First-principles data

O-site Cl dopant in low-density a-InGaZnO₄ (5.53 g/cc), Fermi level at the conduction-band minimum, relative to ½Cl₂ and ½O₂ by DD-PBE0 (remark: a learned potential made the glass; not checked against measurements) -> SD of E_form over sites (charge state +1) 0.55 eV